[PW91] lead monosulfide(101̄0) surface (P6₃mc, #186), 7.1 Å thin film: electron affinity = 4.16 eV [measured: PbS (Fm-3m): electron affinity 4.6 eV (300 K)]
[HSE06+D3(BJ)] BiSbBr6 (C2), sheet, 1 layer: electron affinity = 4.05 eV
[PBE+D3] Sr₂Ca₂Bi₂O(100) surface (Imm2, #44), 4.8 Å thin film: electron affinity = 0.88 eV
[PBEsol] Sr2CN2Cl2 (C2/m), (100) surface, 9.5 Å film: electron affinity = 1.21 eV
[PBE0@PBE] In2AlPAs2 (Cm), (010) surface, 4.2 Å film: electron affinity = 3.00 eV
[r2SCAN] BiSbS₂Te, two-dimensional (2D) nanosheet: electron affinity = 4.82 eV
[LDA] ScAlN2 (R-3m), (11-20) surface, 9.1 Å film: electron affinity = 3.24 eV
[rev-vdW-DF2+U] CdZnSeTe (R3m), (11-20) surface, 8.6 Å film: electron affinity = 4.16 eV
[r2SCAN] Al₂NP(112̄0) surface (R3m, #160), 6.9 Å thin film: electron affinity = 3.67 eV
[PBE+D3(BJ)] ScVAs₂Br₂ (Pm, #6), two-dimensional (2D) nanosheet, 1 monolayer (remark: doubtful): electron affinity = 4.45 eV
[PBE+D3(BJ)] Ge₂N₂O(010) surface (Cmc2₁, #36), 11.7 Å thin film: electron affinity = 4.88 eV
[WC] ordered AlP₀.₅Sb₀.₅(112̄0) surface (P3m1, #156), 6.1 Å thin film: electron affinity = 4.50 eV
[MS2] gallium monosulfide, two-dimensional (2D) nanosheet: electron affinity = 3.77 eV
[HSE06] InGaSeTe, two-dimensional (2D) nanosheet (remark: doubtful): electron affinity = 4.09 eV
[PW91] Ca₂Ge₂Se₃Te₃(010) surface (Cm, #8), 7.2 Å thin film: electron affinity = 4.33 eV
[HSE06@PBE] Li₃PS₂Se₂(110) surface (Fmm2, #42), 14.4 Å thin film (remark: doubtful: the step to a band edge, which was taken from another method's bands, may not hold here): electron affinity = 3.45 eV